Calculated properties

Compound & Symmetry & Case & Method & Remark & Result \\
\hline
amorphous In-Ga-Zn oxide (In:Ga:Zn = 3:1:1) & - & O atom (bonded to 4 In at 2.10 to 2.37 Å), defect-free, quenched sample 3 & LAK on r2SCAN geometries & such values missed their lab check; a learned potential made the glass & ¹⁷O quadrupole coupling constant (C_Q) 1.76 MHz \\
amorphous HfO2 with 6.7 OH per nm² & - & reaction [C4H7O2]* + HfCp(NMe2)3 → NMe2* + [C4H7O2]Hf(C5H5)(NMe2)2* (HfCp(NMe2)3 = (cyclopentadienyl)tris(dimethylamido)hafnium) at a full inhibitor layer of butanoic acid (bound by nPrCOOH + OH* → C4H7O2* + H2O; 5.0 per nm²), less one molecule per cell,, 1.19 nm² cell, gas at 10 Pa & transition-state theory on optB88-vdW//r2SCAN+rVV10 & not checked against measurements; from a constrained structure, not a true saddle; one patch of a glass that a learned potential made; the final products' energy is unknown; with estimated vibrations & lg(r$_{net}$ / s⁻¹) per site, competing pathways excluded, T = 150 °C -41.4; lg(r$_{net}$ / s⁻¹) per site, competing pathways excluded, T = 250 °C -34.4; lg(r$_{net}$ / s⁻¹) per site, competing pathways excluded, T = 350 °C -29.6 \\
(di-sec-butylamino)silane adsorbed on α-cristobalite SiO2(101) with 4.9 single silanols per nm² & - & coverage 0.61 per nm², intact & r2SCAN+rVV10 & - & slab deformation energy 0.11 eV; adsorbate contribution to the deformation energy 0.09 eV; interaction energy of the deformed adsorbate and surface -0.96 eV; adsorption energy contribution from nonlocal vdW correlation -0.43 eV \\
CHCHCHC* dissociation into C$_2$H$_2$* and CHC* on the Al/Rh-terminated RhAl(110) surface & - & - & RPBE//rev-vdW-DF2 & not checked against measurements & surface reaction energy ΔE, each adsorbate in its own cell 0.04 eV \\
interstitial H near the interface of SiO2 on Si(001) (model 3) & - & 0.5 Å into the amorphous SiO2 from interface 1, bonded to 1 Si at charge +1, bonded to 1 Si at charge -1, Fermi level at the VBM of Si, against H2 molecules & hybrid DFT (HSE06) & one site in one model; not checked against measurements & formation energy of the defect with charge q = +1 -0.43 eV; formation energy of the defect with charge q = -1 2.16 eV \\
Si0.5Ge0.5(100)-(2×1), with one H on each dimer atom & - & etch step (*GeH)(*Si)2SiF + HF(g) + H2O(g) → (*Si)2SiF2 + *GeH2 + H2O(g) (HF breaking the Si-Ge dimer bond, with H2O as the proton's relay), at the Si that starts bonded to F at 1.62, Si at 2.35, Si at 2.36 and Ge at 2.46 Å, whose 2.46 Å bond breaks, 1.22 nm² cell & r2SCAN+rVV10 & this method missed its lab check on barriers; one random arrangement of the alloy & ΔE‡ relative to the adsorbed reactants 0.79 eV; barrier height relative to the separated reactants -0.08 eV; reverse barrier height measured from the adsorbed product state 1.65 eV; overall energy barrier (largest increase from any state to a subsequent one, including desorption) 0.79 eV \\
SiO2 on Si3N4 & - & N atom (bonded to 3 Si at 1.71 to 1.78 Å; 3.4 Å from the defect's centre; 3.7 Å into the amorphous Si3N4 from the interface) at an N vacancy (charge -3; 5.8 Å into the amorphous Si3N4 from the interface) in a stack & HSE06 ΔSCF & atoms' shifts narrowly missed their lab check; one small model of the interface; atoms move off their sites; not converged with the cell's size & N 1s chemical shift from the average binding energy in the bulk-like region of the amorphous Si$_3$N$_4$ in the absence of the defect -1.70 eV \\
dissociation of gaseous MgCl into Mg and Cl atoms & - & - & ωB97M-V//ωB97X-D3(BJ) & not checked against measurements & bond strength (BDE, 0 K) 3.06 eV \\
amorphous In-Ga oxide (In:Ga = 1:5) & - & O atom (neighbours Ga at 1.86 Å (which has 4 O), Ga at 1.87 Å (3 O), Ga at 1.99 Å (4 O); 3.68 Å from the defect) at an O vacancy holding one H (charge 0; as H on metal; the missing O was bonded to 1 In and 2 Ga; nearest metals In at 1.9 Å, Ga at 2.0 Å, Ga at 2.3 Å, Ga at 3.2 Å and Ga at 3.6 Å) & LAK on r2SCAN geometries & a learned potential made the glass; this form is never the stable one in HSE06 & s contribution to the local spin moment in the PAW sphere 0.009 electrons; p-electron spin moment of the atom within its PAW sphere 0.085 electrons \\
ZB indium monophosphide & - & In-site Na (Na$_\text{In}$) & r2SCAN+rVV10 & - & shortest Na–P bond length, q = -1 2.63 Å; displacement of Na from the lattice site in charge state -1 0.37 Å; shortest Na–P bond length, q = -2 2.58 Å; displacement of Na from the lattice site in charge state -2 0.07 Å \\
the gas-phase ion-pair formation e⁻ + GaMe2(OiPr) → GaMe(OiPr)⁺ + CH3⁻ + e⁻ & - & - & PBE0-D3(BJ)//ωB97X-D3(BJ) & not checked against measurements & thermodynamic threshold energy at 0 K 9.49 eV \\
gaseous Y(EtCp)2⁺ & - & singlet, rearranged, cation of: bis(ethylcyclopentadienyl)yttrium & ωB97X-D3(BJ) & - & Hirshfeld partial charge on yttrium 0.61 e \\
Au & Fm-3m & As on Au's site at the top of the slip by 1/6[11-2] on (111) & PBEsol on r2SCAN geometries & not checked against measurements & segregation energy at the site closest to the fault plane (negative = bound) -0.042 eV \\
interstitial H in amorphous In-Ga-Zn oxide (In:Ga:Zn = 2:3:1) & - & Fermi level at the conduction band minimum, against ½H2 & hybrid DFT (HSE06) & a learned potential made the glass; not checked against measurements; some of its traps are shallow in r2SCAN, and may ionise in a larger cell & formation energy standard deviation among defect sites, charge -1 0.46 eV \\
gas-phase reaction Ta(OEt)5 → Ta(OEt)4 + OEt & - & - & a collision-limit estimate on ωB97M(2)//PBE0-D3(BJ) & not checked against measurements & log10(k∞,max/s⁻¹) at 200 °C -27.4; log10(k∞,max/s⁻¹) at 300 °C -18.9; log10(k∞,max/s⁻¹) at 400 °C -12.9 \\
amorphous SiO2 on amorphous InGaZnO4 (model 2) & - & Ga atom (bonded to 4 O at 1.78 to 1.88 Å; 2.3 Å into the amorphous InGaZnO4 from the interface) in a stack & hybrid DFT (HSE06) & one small model of the interface & ground-state IAO charge of Ga 1.08 e \\